| crystal | space group | case | theory | remark | result |
|---|---|---|---|---|---|
| cubic V-Al compound V2Al3(001) surface | P4132 | d_slab = 11.6 Å | hybrid DFT (HSE06) | doubtful: it includes the strain energy of another functional's geometry | surface energy σ 1.77 J m-2 |
| tetragonal zirconium lead oxide Zr3PbO8 | I-42m | neutral V_Zr (8-fold site), calculated in a cell of 24 atoms | r²SCAN+rVV10 | - | net μ_spin per cell 4 Bohr magnetons; maximum atom-resolved spin moment 0.774 Bohr magnetons |
| hcp Ba(10-10) surface | P63/mmc | d_slab = 7.5 Å | DFT (LDA) | - | surface energy σ 0.44 J m-2 |
| tetragonal Pt-In compound PtIn5(110) surface | I4/mcm | d_slab = 10.5 Å | DFT-PBEsol | - | density of states within about 0.2 eV of the Fermi energy 0.519 states/eV per atom |
| In3AlP4 | I-42m | Zn substituting for In (site 1 of 2), 1 in 12 | MACE-MPA-0 (machine-learned potential) | - | energy of substitution 0.03 eV |
| Co2Pt | I4/mmm | - | DFT-PBEsol | - | net magnetization 1.24 μ_B/atom |
| Cs2K2ZnSb2 | R-3m | Ge substituting for Sb, 1 in 8 | PBE0 | doubtful | theoretical maximum bandgap in the neighbourhood of the Fermi energy 1.407 eV; theoretical E_LUMO − E_HOMO 1.407 eV |
| triclinic Y-Ni-Zn compound YNiZn11 | P-1 | neutral Ni_Zn (next to 10 Zn), calculated in a cell of 26 atoms | hybrid DFT (HSE06) | - | density of states within about 0.4 eV of the Fermi energy 0.337 states/eV per atom |
| hexagonal AlInMn6Sn4Zr | P-6m2 | - | DFT (r2SCAN) | - | theoretical band gap E_g 0.00 eV |
| CoNi2Si3 | P21/m | - | DFT-PBEsol | - | density of states within about 0.4 eV of the Fermi energy 0.269 states/eV per atom |
| triclinic Ag4I4STe11 | P1 | small pair separation | DFT (r2SCAN) | doubtful: the reference from which the result counts may be unsound | energy change ΔE on forming the pair from isolated defects -0.028 eV |
| AsO3Sb | - | neutral As_Sb in a sheet, calculated in a cell of 30 atoms | hybrid DFT (HSE06) | doubtful | ionization energy 6.74 eV |
| monoclinic Cu4STe2 | P21/m | neutral N_i, 28-atom supercell, referenced to the pure elements | hybrid DFT (HSE06) | doubtful: it includes the strain energy of another functional's geometry | ΔE_f 2.39 eV |
| Sc6Ru5Sn | C2/m | Lu substituting for Sc (9-fold site), 1 in 12 | MS1 | - | density of states within about 0.4 eV of the Fermi energy 0.413 states/eV per atom |
| Ga6P2AsSb3 | P1 | neutral As-on-Ga antisite (site 5 of 6), 24-atom cell, from the pure elements | DFT-PBEsol | - | ΔE_f 1.54 eV |
| monoclinic Ba-Pd-Mn-Ga compound BaPdMnGa | Cm | - | DFT (r2SCAN) | - | density of states within about 0.4 eV of the Fermi energy 0.457 states/eV per atom; spin polarization around the Fermi energy 20.08 %; maximum atom-resolved spin moment 4.083 Bohr magnetons |
| monoclinic ClCuI | C2/m | - | r²SCAN+D3(BJ) | - | formation enthalpy -0.54 eV per atom |
| orthorhombic Ti-Hf compound Ti3Hf | Cmcm | - | PET-OMat-S (machine-learned potential) | - | mean atomic volume 18.6 Å³ per atom |
| hexagonal magnesium palladium aluminum germanide Mg3PdAl3Ge2 | P-62m | - | MACE-MPA-0 (machine-learned potential) | - | C44 36.65 GPa; Poisson's ratio (Hill) 0.310; longitudinal sound speed in the polycrystalline material 5.452 km/s; polycrystalline shear wave velocity 2.861 km/s; elastic Debye temperature θ_D 363.7 K |
| hexagonal Ni-Sn compound Ni3Sn(0001) surface | P63/mmc | d_slab = 4.2 Å | DFT (r2SCAN) | - | surface energy σ 1.51 J m-2 |
| rhombohedral AuBa2ClO2 | R-3m | I_Cl, 1-in-7 replacement | r²SCAN+D3(BJ)-ATM | - | theoretical maximum bandgap in the neighbourhood of the Fermi energy 2.604 eV; theoretical E_LUMO − E_HOMO 2.604 eV |
| hexagonal Ir-Zn-In compound IrZnIn2 | P63/mmc | - | DFT-PBEsol | - | density of states within about 0.4 eV of the Fermi energy 0.233 states/eV per atom |
| monoclinic magnesium zinc selenide MgZnSe2 | Cm | - | DFT-PBEsol | - | formation enthalpy -0.93 eV per atom |
| tetragonal cesium gold carbide CsAuC2(110) surface | P4/mmm | d_slab = 10.0 Å | hybrid DFT (HSE06) | - | CBM depth below vacuum 2.31 eV |
| tetragonal Hf-Co compound HfCo8 | I4/mmm | Ni_Co (next to 10 Co and 2 Hf), 1-in-24 replacement | DFT-PBEsol | - | density of states within about 0.4 eV of the Fermi energy 1.093 states/eV per atom; spin polarization around the Fermi energy -57.66 %; net μ_spin per cell 31.73 Bohr magnetons; maximum atom-resolved spin moment 1.493 Bohr magnetons |
| trigonal Ga2In2S3Te | P3m1 | neutral V_In (site 1 of 2), calculated in a cell of 32 atoms | HSE06+D3(BJ) | doubtful | net μ_spin per cell 1 Bohr magnetons |
| tetragonal Zr-Pd-Zn compound Zr2Pd9Zn | P4/mmm | Sc_Zr, 1-in-4 replacement | mBEEF | doubtful: it includes the strain energy of another functional's geometry | energy of substitution 0.08 eV |
| cubic Mg-Zr-Rh-In compound MgZrRhIn | F-43m | Hf_Zr, 1-in-16 replacement | DFT (r2SCAN) | - | theoretical maximum bandgap in the neighbourhood of the Fermi energy 0.554 eV; theoretical E_LUMO − E_HOMO 0.554 eV |
| B4CO4 | I-4 | (110) surface, 8.1 Å film | hybrid DFT (HSE06) | - | nearest-neighbor distance averaged over all atoms 1.446 Å; film thickness t from the outermost nuclear positions 7.082 Å; minimum distance between any two atoms 1.359 Å |
| Zr2PtGe2 | C2/m | - | hybrid DFT (HSE06) | - | formation enthalpy -1.02 eV per atom |
| monoclinic hafnium tantalum selenide Hf4TaSe10 | C2/m | neutral H_i, calculated in a cell of 30 atoms | vdW-DF | - | density of states within about 0.4 eV of the Fermi energy 0.217 states/eV per atom |
| orthorhombic STeW | Imm2 | - | HSE06+D3(BJ) | - | theoretical lowest direct band-gap energy E_dir 1.572 eV; orientationally averaged effective hole mass (harmonic average) 1.018 m_e |